Calculated properties

Q: What does HISS give for V_O near the interface of orthorhombic Hf$_{0.5}$Zr$_{0.5}$O$_{2}$ with its (100) face on amorphous SiO$_{2}$ (0.6 Å into the amorphous SiO2 from interface 1, total charge +2, reaction: H in the O vacancy + H on a nearby anion → the vacancy + H2) (remark: one path at one site in one model; the climb out of an intermediate well exceeds this barrier; more than one step, with one saddle converged; the products have a lower arrangement; not checked against measurements)?
A: The reverse barrier is 0.52 eV.

Q: What does PW6B95-D3(BJ)//ωB97X-D3(BJ) give for the gas-phase reaction Hf(NH$_{2}$)Cl$_{3}$ + NH$_{3}$ → Hf(NH$_{2}$)$_{2}$Cl$_{2}$ + HCl (remark: the same calculation in ωB97M-V missed its lab check on transition metals' reaction enthalpies)?
A: The reaction enthalpy at 298 K is 86.5 kJ/mol.

Task: estimate the RPBE on rescaled r2SCAN geometries result for interstitial N in CTi in Fm$\bar{3}$m (N on the C site with the host atom pushed off it, p(NH$_{3}$) = p(H$_{2}$) = 1 bar, assuming no compound formation) (remark: not checked against measurements; the lowest interstitial has a host atom off its site, which may take a high barrier to reach; in the undisturbed crystal it would dissolve less, bind to vacancies much more strongly and perhaps move faster).
Answer: log10 of the solubility in N atoms per host atom (100 °C) -23.6, log10 of the solubility in N atoms per host atom (400 °C) -12.1 and log10 of the solubility in N atoms per host atom (800 °C) -6.5

Task: estimate the r2SCAN-D4//ωB97X-D3(BJ) result for the gas-phase dissociative ionization e⁻ + V(NtBu)Br3 → V(NtBu)Br2⁺ + Br + 2 e⁻ (remark: not checked against measurements).
Answer: thermochemical threshold energy at 0 K 11.30 eV

Q: What does r2SCAN ΔSCF give for antisite P on the In sublattice complexed with Be replacing In in ZB InP (charge +1, atom: Be with 4 P at 2.19 to 2.49 Å, part of the defect) (remark: such values missed their lab check, which had only other elements; one k-point can split like atoms by about 0.3 eV)?
A: The core-level Be 1s binding-energy shift (relative to Be on In's site at charge -1) is 0.73 eV.

Task: estimate the HSEsol result for Be on Si's site next to Ga on Si's site in 4H-SiC in P63mc (in its lowest form at each charge) (remark: the spin is unsure; not checked against measurements).
Answer: lowest principal value of the elastic dipole (positive if it expands the crystal) (charge -1, Fermi level at the valence band top) -7.7 eV, middle principal value of the elastic dipole (positive if it expands the crystal) (charge -1, Fermi level at the valence band top) 8.9 eV and highest principal value of the elastic dipole (positive if it expands the crystal) (charge -1, Fermi level at the valence band top) 13.0 eV

Q: What does r2SCAN+rVV10 give for one NH3 molecule in amorphous TiSi$_{2}$O$_{6}$ network (at one cell's bottleneck, in a ring of 3 Ti, 6 Si and 9 O atoms, centred 2.25 Å from the nearest atom of the undisturbed glass, closest contact H to O 1.79 Å, at the transition state) (remark: a learned potential made the glass; bonds of the glass change; counted from a lower form of the glass; a lower path may be missing)?
A: The Bader charge of the molecule is 0.03 e, the longest bond length in the molecule is 1.017 Å, the largest displacement of an atom of the glass is 0.71 Å and the strain energy of the glass is 0.54 eV.

Q: What does r²SCAN give for interstitial O next to interstitial O in monoclinic ZrO2 in P21/c (charge +1, at a 3-fold site of O, C1 symmetry, local vibrational mode: the 2nd highest of 2, mainly a stretch of O-O)?
A: The share of the mode's kinetic energy (on the defect's O with the longer distance to its nearest O) is 0.48, the share of the mode's kinetic energy (on an O 1.47 Å from the defect's O) is 0.47, the share of the mode's kinetic energy (on an O 1.39 Å from the defect's O) is 0.03 and the share of the mode's kinetic energy (on the defect's O with the shorter distance to its nearest O) is 0.03.

Task: estimate the RPBE result for a Ga dangling bond (backed by three N) near the interface of SiO2 on the polar faces of Al0.25Ga0.75N (0.6 Å into the Al0.25Ga0.75N from interface 1, the metal face, (0001), of Al0.25Ga0.75N against SiO2, total charge 0, reaction: among the atoms of Ga-H + HF, a step that breaks Ga-H and O-H and forms Al-F, Ga-O, Ga-O and H-H) (remark: one path at one site in one model; a more direct path may be much lower; may include a change elsewhere in the stack; more than one step, with one saddle converged; not checked against measurements).
Answer: forward barrier 0.84 eV and reverse barrier 0.50 eV

Task: estimate the HISS + one-dimensional multiphonon theory with HSE06 coupling result for a missing O atom complexed with C replacing O in baddeleyite-type HfO$_{2}$ (4-fold Hf-coordinated O site (mean distance 2.20 Å) and 3-fold Hf-coordinated O site (mean distance 2.08 Å), total magnetic moment 0 μB for q = +2 and 1 μB for q = +1, metastable configuration for q = +2) (remark: one charge is never the lowest (negative U); a lower electronic state was found; the carrier changes its orbital on the way; one vibration describes it poorly; from an extrapolated curve; near or past the s-wave limit, so it only shows fast capture; such values missed their lab check badly, and real capture can be far faster).
Answer: direct multiphonon capture cross-section at 300 K (electron capture at charge +2) 2.1e-13 cm²

Task: estimate the G0W0@ωB97X-D3(BJ)//ωB97X-D3(BJ) result for gaseous Se(NH2)(NEtMe) (name: amido(ethylmethylamido)selenium).
Answer: binding energy of occupied level 7 (counted from the highest, with levels of like energy grouped) 13.8 eV, binding energy of occupied level 8 (counted from the highest, with levels of like energy grouped) 14.5 eV, binding energy of occupied level 9 (counted from the highest, with levels of like energy grouped) 15.3 eV, binding energy of occupied level 10 (counted from the highest, with levels of like energy grouped) 15.6 eV, binding energy of occupied level 11 (counted from the highest, with levels of like energy grouped) 16.0 eV and binding energy of occupied level 12 (counted from the highest, with levels of like energy grouped) 16.8 eV

Q: What does RPBE on r2SCAN geometries give for W diffusion by exchange with a vacancy in Si$_{2}$Ti in Cmcm (Ti-site substitution plus Ti vacancy, a < c < b cell convention) (remark: the same calculation in r2SCAN missed its lab check; an upper bound)?
A: The activation energy of diffusion at a fixed vacancy concentration is 4.81 eV.

Q: What does PBEsol on HSE06 geometries give for a missing Al atom complexed with N replacing O in θ-Al$_{2}$O$_{3}$ in C2/m (charge +3, spin 1/2, on the Al site with 4 O at a mean 1.77 Å and the O site with 3 Al at a mean 1.83 Å, about Cs symmetry, nucleus: O with 1 N at 1.32 Å and 1 Al at 1.89 Å, 1.32 Å from the atom with the most spin, mean of 2 alike)?
A: The isotropic ¹⁷O hyperfine coupling a is -18.7 MHz, the axial ¹⁷O hyperfine coupling b (A∥ = a + 2b) is -30.2 MHz, the quadrupole coupling eQVzz/h of ¹⁷O is -13.9 MHz and the net spin on the atom (in its Voronoi cell) is 0.168 electrons.

Task: estimate the r2SCAN ΔSCF on r2SCAN+rVV10 geometries result for an F atom (bonded to C; one of 5 alike) of intact adsorbed hexafluorobutadiene on Ir(111), with a quarter layer of O in fcc hollows (2×2) (coverage 0.98 per nm²) (remark: not checked against measurements; at best metastable, as a reacted form is lower; a bond of the surface opens).
Answer: core-level F 1s binding-energy shift (relative to F bonded to C in gaseous C4F6, a mean over 5 such atoms, after adding the adsorbate-free surface's work function) -2.66 eV, initial-state part of the F 1s shift (relative to F bonded to C in gaseous C4F6, a mean over 5 such atoms, after adding the adsorbate-free surface's work function) -0.64 eV and final-state (screening) part of the F 1s shift (relative to F bonded to C in gaseous C4F6, a mean over 5 such atoms, after adding the adsorbate-free surface's work function) -2.02 eV

Q: What does r2SCAN+rVV10 give for (2×1)-reconstructed Ge(100) with one Cl on every dimer atom after Cl→F exchange of 0.8 per nm² (lateral cell area of 1.28 nm²) (remark: from a provisional projection)?
A: The mean ICOHP of the intact back bonds to Ge before the modification (surface Ge bonded to 1 F of the added atoms) is -4.98 eV and the mean ICOHP of the intact back bonds to Ge after the modification (surface Ge bonded to 1 F of the added atoms) is -5.08 eV.

Q: What does HISS give for N on O's site next to a vacancy of Zn in wurtzite ZnO in P63mc (net spin 1 μB at charge +2 and 2 μB at charge +1) (remark: one charge is never the lowest (negative U); the same atoms are lower as another defect; it has rearranged away from the named sites; one vibration describes it poorly; from an extrapolated curve; such values missed their lab check)?
A: The Huang Rhys factor (charge +2, from the geometry of charge +1) is 34 and the Huang Rhys factor (charge +1, from the geometry of charge +2) is 160.

Task: estimate the ωB97M-V/SMD//B3LYP-D4 with 12 explicit outer waters result for the aqueous redox couple [Cu(C$_{9}$H$_{6}$NO)(H$_{2}$O)$_{3}$]⁺/[Cu(C$_{9}$H$_{6}$NO)(H$_{2}$O)], written as [Cu(C$_{9}$H$_{6}$NO)(H$_{2}$O)$_{3}$]⁺ + e⁻ ⇌ [Cu(C$_{9}$H$_{6}$NO)(H$_{2}$O)] + 2 H$_{2}$O (ligand, in any protonation state: 8-hydroxyquinolinate) (remark: the method's mean absolute error on like measurements is 0.19 V).
Answer: standard reduction potential vs SHE -0.15 V

Task: estimate the r2SCAN on HSE06 geometries result for S on N's site next to a vacancy of Al in wurtzite AlN in P63mc (charge -1, spin 1/2, about C1 symmetry, nucleus: S with 3 Al at 2.21 to 2.24 Å, part of the defect, 3.0 Å from the atom with the most spin) (remark: the isotropic part lacks core polarization).
Answer: isotropic ³³S hyperfine coupling a 23.7 MHz and axial ³³S hyperfine coupling b (A∥ = a + 2b) 4.57 MHz

Task: estimate the r²SCAN result for an O atom (neighbours Zn at 1.85 Å (which has 3 O), Zn at 1.93 Å (4 O), In at 2.07 Å (5 O); 3.37 Å from the defect) at an O vacancy (charge +2; the missing O was bonded to 1 Ga and 3 Zn; nearest metals Zn at 2.3 Å, Zn at 2.4 Å, Zn at 2.6 Å, Ga at 3.0 Å and Zn at 3.4 Å) in amorphous In-Ga-Zn oxide (In:Ga:Zn = 2:1:3) (remark: not checked against measurements; a learned potential made the glass; without the cell's charged background, about 0.2 eV higher per unit of positive charge; with the core hole its sign may differ).
Answer: initial-state O 1s binding-energy shift (relative to its element's mean in the defect-free film) 0.30 eV and initial-state O 1s binding-energy shift (relative to the same atom without the defect) 0.49 eV

Task: estimate the PBEsol result for the band of the O-H stretch of OH bonded to Si (one mode per cell) at the reacting site after the step O-H* + MoCl5 → O-MoCl4* + HCl on OH-terminated α-cristobalite SiO$_{2}$(101) with 4.9 single Si-OH groups per nm² (lateral cell size 1.6 nm²) (remark: such values missed their lab check in r2SCAN+rVV10; the product may have lower forms).
Answer: harmonic wavenumber 3711 cm-1

Q: What does r²SCAN give for a Ga atom (neighbours O at 1.95, 1.98, 1.99, 1.99 and 2.01 Å; H at 1.75 Å; nearest metal In at 2.97 Å; 1.75 Å from the defect) at an O vacancy holding one H (charge -1; as H on metal; the missing O was bonded to 2 In and 1 Ga; nearest metals Ga at 1.5 Å, In at 2.0 Å, In at 2.6 Å, In at 3.2 Å and Ga at 3.2 Å) in amorphous indium gallium oxide with an atomic In:Ga ratio of 2:1 (remark: such values missed their lab check; a learned potential made the glass; it may ionize in a larger cell; metals trap two of the electrons, and in HSE06 such forms are almost never as stable as charge +1)?
A: The quadrupole coupling C_Q of ⁷¹Ga is 7.7 MHz and the field-gradient asymmetry η is 0.55.

Task: estimate the r2SCAN on HSE06 geometries result for Hg replacing Si in beta-N$_{4}$Si$_{3}$ in P6$_{3}$/m (charge 0, spin 1, about Cs symmetry, nucleus: N with 3 Si at 1.72 to 1.73 Å, 4.79 Å from the atom with the most spin, mean of 2 alike) (remark: in a test radical the isotropic part was over 25% off the all-electron value).
Answer: isotropic ¹⁴N hyperfine coupling a 2.68 MHz and axial ¹⁴N hyperfine coupling b (A∥ = a + 2b) 1.77 MHz

Q: What does harmonic transition-state theory on r2SCAN+rVV10//rev-vdW-DF2 give for the reaction CH3CHCHC(CH3)O* → CH3CCHC(CH3)O* + H* on Al/Cu-terminated θ-CuAl2(101) (remark: the same calculation in rev-vdW-DF2 missed its lab check on barriers; the surface itself rearranges)?
A: The log10 of the backward rate constant in s⁻¹ (300 °C, per site at unit coverages) is 6.1.

Task: estimate the r2SCAN molecular dynamics result for the recoil ejection of InCl from the surface of rearranged form of amorphous InGaZnO4 with OH, then modified (added HCl: 0.9 per nm²) (kick along the outward normal to the group InCl as a whole, which has 5 In-O bonds to the surface and whose In lies 1.94 Å below the highest atom, 1.16 nm² cell at 0 K, one trajectory after a recoil of 10.08 eV, the departing fragment being the kicked atoms with any ligands that hung on them, less any that have broken away) (remark: may be off, as the trajectory didn't conserve energy well; a learned potential made the glass).
Answer: greatest force pulling the departing fragment back 3.61 eV/Å and rise of the departing fragment at the greatest force 0.67 Å

Task: estimate the LDA result for tetragonal-phase Hf$_{0.5}$Zr$_{0.5}$O$_{2}$ with space group P42/nmc (coherent with the (101) plane of the polar phase at +1% biaxial strain, in its own most stable orientation, one SQS supercell (Hf$_{16}$Zr$_{16}$O$_{64}$)) (remark: the same calculation in r2SCAN+rVV10 missed its lab check).
Answer: energy relative to the polar Pca21 film 38.1 meV per formula unit

Task: estimate the HSE06 at r2SCAN's lattice result for interstitial F complexed with P replacing N in wurtzite GaN in P6$_{3}$mc (charge -1, Cs symmetry, local vibrational mode: the 3rd highest of 9, mostly of atoms other than the defect's F, in a phonon gap) (remark: its lab check passed, but had no case like this; the structure may be metastable in r2SCAN).
Answer: harmonic wavenumber 513 cm-1

Task: estimate the r2SCAN+rVV10 on rescaled r2SCAN geometries result for the V_Zr–Ar complex in Si$_{2}$Zr in Cmcm (Ar coordinated by 10 Si) (remark: not checked against measurements).
Answer: binding energy of interstitial Ar to the vacancy (positive if they attract, without zero-point energy) 3.45 eV and binding energy of interstitial Ar to the vacancy (positive if they attract, with zero-point energy from r2SCAN) 3.44 eV

Q: What does r²SCAN give for an unsupported (112) film with a thickness of 1.75 nm, made of NbP in I4$_{1}$md (asymmetric slab of 16 atomic layers, Nb-terminated top surface) (remark: this method missed its lab check on elements' work functions; magnetic here, unlike the bulk, perhaps spuriously)?
A: The work function (mean of the top and bottom faces) is 4.09 eV.

Q: What does r2SCAN on HSE06 geometries give for Cr replacing In in c-In$_{2}$O$_{3}$ (charge +2, spin 1/2, on the In site with 6 O at a mean 2.19 Å, about C2 symmetry, nucleus: O with 1 Cr at 1.82 Å and 3 In at 2.32 to 2.36 Å, 1.82 Å from the atom with the most spin, mean of 2 alike) (remark: the sign means little, as η is near 1)?
A: The quadrupole coupling eQVzz/h of ¹⁷O is 3.42 MHz.

Q: What does PBEsol on r2SCAN+rVV10 geometries give for the 6-cation-layer unsupported (101) slab of anatase TiO$_{2}$ (space group I41/amd) (2×1 cell, bare, 1 Y_Ti + 1 H_i per 39 Å² cell, dopants in the outermost cation layer) (remark: the same calculation in r2SCAN+rVV10 missed its lab check)?
A: The segregation energy from the film's middle (negative if favorable) is -0.610 eV per Y.

Task: estimate the HSE06 result for Hf$_{0.25}$Zr$_{0.75}$O$_{2}$ (Pca2₁) doped with Ti at 3.12% of the cation sublattice (fully relaxed (zero stress), one Zr$_{24}$Hf$_{7}$TiO$_{64}$ SQS realization, single ferroelectric domain, Voigt axes 1 ∥ long lattice vector and 3 ∥ P counted from fluorite) (remark: not checked against measurements).
Answer: elastic constant C44 89 GPa, elastic constant C55 77 GPa and elastic constant C66 121 GPa

Q: What does r²SCAN give for interstitial O complexed with a missing Ge atom in zincblende GeSi in F$\bar{4}$3m (an ordered alloy, charge 0, C2v symmetry, local vibrational mode: the 5th highest of 5, in a phonon gap)?
A: The share of the mode's kinetic energy (on a Si 1.69 Å from the defect's O, the lower in share of 2 such) is 0.02 and the angle of the motion from a ⟨100⟩ direction (for the defect's O) is 1 degrees.